Computed values

Within DFT-LDA, trigonal Ce$_{2}$STeH$_{2}$ (No. 164) is found to have a DOS within ~0.2 eV of E$_{F}$ of 2.291 states/eV per atom, a spin polarization near E$_{F}$ of 82.08 % and a maximum local spin moment of 0.838 μ_B.
orthorhombic ScGaGe (No. 63) was studied in MS1, where its DOS within ~0.2 eV of E$_{F}$ equals 0.374 states/eV per atom.
Nb2MoAu2 (I4/mmm) was studied in MS-PBEl, where its DOS within ~0.2 eV of E$_{F}$ equals 0.532 states/eV per atom.
ScNbRuIn (P4mm) (-0.8% uniaxial strain along [100]) was studied in GGA-PBEsol, where its DOS within ~0.2 eV of E$_{F}$ equals 0.787 states/eV per atom, its Fermi-surface average of v$_{F}$ equals 2.378 10⁵ m/s, its strain energy equals 0.812 meV atom⁻¹ and its uniaxial stress (tension positive) equals -1.682 GPa.
hexagonal SnTe$_{2}$ (No. 186) (-1% biaxial strain in the (0001) plane) was studied in SCAN, where its DOS within ~0.2 eV of E$_{F}$ equals 0.414 states/eV per atom.
Within WC, L12 TiIr3 (Pm-3m) (at 6 GPa) is found to have a DOS within ~0.2 eV of E$_{F}$ of 0.669 states/eV per atom and a Fermi-surface average of v$_{F}$ of 4.937 10⁵ m/s.
Within rSCAN, rhombohedral Cd$_{5}$S$_{3}$SeTe (No. 160) (at 8 GPa) is found to have a DOS within ~0.2 eV of E$_{F}$ of 0.101 states/eV per atom.
Within DFT-LDA, ThCr2Si2-type BaRh$_{2}$As$_{2}$ (No. 139) is found to have a DOS within ~0.2 eV of E$_{F}$ of 0.713 states/eV per atom.